Y3IrAu2In3(10-10) surface (space group P-62m), 13.2 Å thin film by LDA (VWN) → density of states within about 0.2 eV of the Fermi level 0.818 states/eV per atom
MgIn2Ru3Co6C3 (space group C2/m) by HISS → net magnetic moment 0.52 μB/atom
Rb2AsP2 (space group Fmmm), Pb substituting for As, 1 in 6 by r2SCAN → lattice constant a 9.346 Å, lattice constant b 9.802 Å, lattice constant c 14.84 Å, mean distance from the doped site to its 2 nearest neighbours 2.627 Å, change in volume per atom 1.961 %
AsNbO4 (space group P-1), Si substituting for As, 1 in 6 by r2SCAN+rVV10 → net spin moment of the cell 1 μB, largest spin moment on one atom 0.126 μB
Hf4GaN2 (space group P21/m), neutral Ga vacancy, 28-atom cell, from the pure elements by HSE06 (remark: doubtful: it includes the strain energy of another functional's geometry) → formation energy 1.79 eV
TaMn2Ge (space group P4/mmm), Hf_Ta, sublattice concentration 1/8 by PBEsol → lattice constant a 4.088 Å, lattice constant c 3.086 Å, mean distance from the doped site to its 8 nearest neighbours 2.596 Å, change in volume per atom 0.672 %
SrPdSb (space group P6_3/mmc) by HISS → calculated band gap 0.00 eV
Hf3ZrIn3 (space group P6_3/m), Zr_i^0, periodic cell with 28 atoms by HSE06 → density of states within about 0.4 eV of the Fermi level 0.514 states/eV per atom
Ta2RuCoSi2 (space group R-3m), (11-20) surface, 7.8 Å film by PBEsol → surface energy 2.14 J/m2
Ag6SiSO8 (space group I4_1/amd), Nb_Ag (5-fold site), sublattice concentration 1/12 by rVV10 (remark: doubtful) → net spin moment of the cell 0.473 μB, largest spin moment on one atom 0.501 μB
PbCdSn2Se4 (space group P-1), Sb_Pb, sublattice concentration 1/4 by HSE06 → substitution energy 1.57 eV
CoAs2O6(10-11) surface (space group P-31m), 9.1 Å thin film by PBEsol (remark: not the ground state) → largest spin moment on one atom 2.566 μB